Simulation summary

With ωB97M-V//ωB97X-D3(BJ), we obtain for the gas-phase ion-pair formation e⁻ + Mo(CO)5(NMe3) → Mo(CO)5⁻ + NMe3⁺ + e⁻ (remark: not checked against measurements) a thermochemical onset at 0 K of 7.25 eV.
Calculations on the gas-phase dissociative electron attachment e⁻ + Mg(EtCp)F → Mg(EtCp) + F⁻ with ωB97M-V//ωB97X-D3(BJ) (remark: not checked against measurements) yield a thermochemical onset at 0 K of 2.81 eV.
With CCSD(T)//ωB97X-D3(BJ), we obtain for the gas-phase ion-pair formation e⁻ + SeH(OSiMe3) → SeH⁻ + OSiMe3⁺ (rearranged) + e⁻ (remark: not checked against measurements) a thermochemical onset at 0 K of 6.62 eV.
With PBE0-D3(BJ)//ωB97X-D3(BJ), we obtain for the gas-phase dissociative electron attachment e⁻ + PtCpMe3 → PtMe3 + Cp⁻ (remark: not checked against measurements) a thermochemical onset at 0 K of 1.41 eV.
Calculations on the gas-phase dissociative electron attachment e⁻ + WF4(OH) → WF3(OH)⁻ + F with CCSD(T)//ωB97X-D3(BJ) (remark: not checked against measurements) yield a thermochemical onset at 0 K of 3.16 eV.
With ωB97M-V//ωB97X-D3(BJ), we obtain for the gas-phase dissociative ionization e⁻ + PdCpH → PdH + Cp⁺ + 2 e⁻ (remark: not checked against measurements; unsure, as CCSD(T) disagrees) a thermochemical onset at 0 K of 10.23 eV.
Calculations on the gas-phase dissociative electron attachment e⁻ + GeMe3Et → GeMe3 + C2H5⁻ with CCSD(T)//ωB97X-D3(BJ) (remark: not checked against measurements) yield a thermochemical onset at 0 K of 3.57 eV.
Calculations on the gas-phase dissociative ionization e⁻ + BPhCl2 → BPhCl⁺ + Cl + 2 e⁻ with CCSD(T)//ωB97X-D3(BJ) (remark: not checked against measurements) yield a thermochemical onset at 0 K of 11.59 eV.
With CCSD(T)//ωB97X-D3(BJ), we obtain for the gas-phase dissociative ionization e⁻ + Si(NEtMe)(OMe)2 → Si(OMe)2⁺ + NEtMe + 2 e⁻ (remark: not checked against measurements) a thermochemical onset at 0 K of 10.54 eV.
With B2GP-PLYP-D3(BJ)//ωB97X-D3(BJ), we obtain for the gas-phase ion-pair formation e⁻ + Co(NH2)(cod) → Co(NH2)⁻ + cod⁺ + e⁻ (cod: 1,5-cyclooctadiene) (remark: not checked against measurements; spin-contaminated) a thermochemical onset at 0 K of 9.41 eV.
With B2GP-PLYP-D3(BJ)//ωB97X-D3(BJ), we obtain for the gas-phase ion-pair formation e⁻ + ZrCl3(hfac) → ZrCl3⁺ + hfac⁻ + e⁻ (hfac: hexafluoroacetylacetonato) (remark: not checked against measurements) a thermochemical onset at 0 K of 9.02 eV.
Calculations on the gas-phase dissociative electron attachment e⁻ + Nb(NMe2)2 → Nb(NMe2) + NMe2⁻ with CCSD(T)//ωB97X-D3(BJ) (remark: not checked against measurements) yield a thermochemical onset at 0 K of 3.24 eV.
With r2SCAN-D4//ωB97X-D3(BJ), we obtain for the gas-phase dissociative electron attachment e⁻ + NbCl5(NMe3) → NbCl5⁻ + NMe3 (remark: not checked against measurements) a thermochemical onset at 0 K of -2.10 eV.
Calculations on the gas-phase ion-pair formation e⁻ + Te(tBu)Cl → Te(tBu)⁺ + Cl⁻ + e⁻ with PBE0-D3(BJ)//ωB97X-D3(BJ) (remark: not checked against measurements) yield a thermochemical onset at 0 K of 7.13 eV.
Calculations on the gas-phase ion-pair formation e⁻ + LaH(NEtMe)2 → LaH(NEtMe)⁺ (rearranged) + NEtMe⁻ + e⁻ with B2GP-PLYP-D3(BJ)//ωB97X-D3(BJ) (remark: not checked against measurements) yield a thermochemical onset at 0 K of 7.97 eV.
Calculations on the gas-phase ion-pair formation e⁻ + CoF(iPr-amd) → CoF⁻ + iPr-amd⁺ (rearranged) + e⁻ (iPr-amd: N,N'-diisopropylacetamidinato) with r2SCAN-D4//ωB97X-D3(BJ) (remark: not checked against measurements) yield a thermochemical onset at 0 K of 8.16 eV.
Calculations on the Se(NiPr2) + H⁺ + 2e⁻ channel in the electron ionization of gas-phase SeH(NiPr2) with r2SCAN-D4//ωB97X-D3(BJ) (remark: not checked against measurements) yield a thermochemical onset at 0 K of 16.08 eV.
Calculations on the gas-phase ion-pair formation e⁻ + MoCl5(hmds) → MoCl5⁻ + hmds⁺ (rearranged) + e⁻ (hmds: bis(trimethylsilyl)amido) with ωB97M-V//ωB97X-D3(BJ) (remark: not checked against measurements; far from the other functionals) yield a thermochemical onset at 0 K of 2.50 eV.
With PBE0-D3(BJ)//ωB97X-D3(BJ), we obtain for the gas-phase dissociative ionization e⁻ + Y(OH)(OEt)2 → Y(OH)(OEt)⁺ + OEt + 2 e⁻ (remark: not checked against measurements; a structure keeps a stray imaginary mode) a thermochemical onset at 0 K of 9.98 eV.
Calculations on the gas-phase dissociative ionization e⁻ + AsMe2(OiPr) → AsMe(OiPr) + CH3⁺ + 2 e⁻ with PBE0-D3(BJ)//ωB97X-D3(BJ) (remark: not checked against measurements) yield a thermochemical onset at 0 K of 12.61 eV.
With r2SCAN-D4//ωB97X-D3(BJ), we obtain for the gas-phase dissociative electron attachment e⁻ + WO2(NEt2)2 → WO2(NEt2) + NEt2⁻ (remark: not checked against measurements) a thermochemical onset at 0 K of 3.12 eV.
With ωB97M-V//ωB97X-D3(BJ), we obtain for the gas-phase ion-pair formation e⁻ + YH(NMe2)2 → Y(NMe2)2⁺ + H⁻ + e⁻ (remark: not checked against measurements) a thermochemical onset at 0 K of 7.52 eV.
With r2SCAN-D4//ωB97X-D3(BJ), we obtain for the gas-phase dissociative ionization e⁻ + Ti(NMe2)2(OH) → Ti(NMe2)(OH) + NMe2⁺ (rearranged) + 2 e⁻ (remark: not checked against measurements) a thermochemical onset at 0 K of 9.45 eV.
Calculations on the gas-phase dissociative ionization e⁻ + SbH(NEtMe)2 → SbH(NEtMe) + NEtMe⁺ (rearranged) + 2 e⁻ with ωB97M-V//ωB97X-D3(BJ) (remark: not checked against measurements) yield a thermochemical onset at 0 K of 7.31 eV.